Calculated properties

Ag1 Ge1 Pt4 (space group P-1, no. 2) by r²SCAN+rVV10 => crystal density 17.26 g/cm^3, energy relative to the most stable decomposition products 23 meV/atom, E_coh per atom 5.50 eV atom⁻¹, DOS at EF 0.45 per eV per atom
Cu3 Te2 (space group P4/nmm, no. 129) by r2SCAN => net magnetic moment μ 0.00 μB per atom
Si: silicon with 2 C and 1 O added, and 2 Si removed, structure d45c25 by PBEsol => energy relative to the starting structure -1.73 eV
WAlB MAB phase by r2SCAN => E_form -0.33 eV atom⁻¹
Co1 Cu1 Ga2 (space group Fm-3m, no. 225) by r2SCAN => net magnetic moment μ 0.00 μB per atom
UCoSb2 (space group I4/mmm) by r2SCAN => E_form -0.42 eV atom⁻¹
Cd1 K2 O4 Si1 (space group Pc, no. 7) by r2SCAN => theoretical direct band gap 3.32 eV
(001)-oriented As1 P1 Rh6 Si1 surface (space group I4mm, no. 107) by PET-MAD, on structures that it relaxed and DFT didn't (remark: on the second side of (001), nearest to Rh) => energy barrier for dissociating gaseous N₂ on the surface from a machine learning force field (MLFF), with structures optimised by the same model 2.60 eV, MLIP activation barrier Ea for dissociation of adsorbed N₂ at MLIP-optimized geometries 3.33 eV, transition-state energy for N₂ dissociation (MLIP energies and geometries) 2.60 eV, E_ads(dissociated N₂, adjacent fragments, MLIP//MLIP) 2.15 eV
Hf1 Si2 (space group Cmmm, no. 65) by r2SCAN => net magnetic moment μ 0.00 μB per atom
(100)-oriented half-Heusler YAuPb surface, same facet, different termination by r2SCAN => surface energy 1.23 J m⁻²
LiReAl (space group P4/nmm) by a learned potential, on a structure that the potential relaxed and DFT didn't => V_MLIP (MLIP-relaxed geometry, not DFT-relaxed) 15.02 Å³/atom, formation energy from a machine-learning potential on its own relaxed structure without DFT relaxation -0.154 eV atom⁻¹, ML-potential decomposition energy (negative if stable, structure relaxed by the potential and not by DFT) 62 meV/atom
Lu1 O2 Rb1 (space group R-3m, no. 166) by G₀W₀@r²SCAN => minimum over k of Ec(k) − Ev(k) in r2SCAN-based G0W0 5.87 eV, G₀W₀/r²SCAN gap difference Eg(direct) − Eg(fundamental) 0.05 eV
Al4 Pr1 Th1 Y1 (space group Imm2, no. 44) by r2SCAN => V/N 25.6 Å³/atom
Al2 Ni3 Si1 (space group Cmmm, no. 65) by r2SCAN => net magnetic moment μ 0.00 μB per atom
(100)-oriented half-Heusler ThRhSb surface, same facet, different termination by r²SCAN+rVV10 (remark: may be polar) => surface energy 1.45 J m⁻²
Ni2 Si3 Y3 (space group Cmcm, no. 63) by two-component LDA => bulk positron lifetime 161 ps